vacuum-separated HfO2 (101) slab containing 8 cation planes and constructed from the non-centrosymmetric orthorhombic structure (space group Pca2_1), polar c direction, ε∥ = -1.5% (biaxial), both faces bare, their signs taken from the polarization as cut | r2SCAN+rVV10 (remark: not checked against measurements; the film left that phase as it relaxed, and what it became depends on the search) | excess stress per surface in the direction of the 4.94 Å cell edge (positive values tensile): 0.06 N/m | surface excess stress per side of the slab, at right angles to the 4.94 Å cell axis (negative if compressive): 9.32 N/m | absolute excess shear stress per surface along the 4.94 Å lattice vector: 0.01 N/m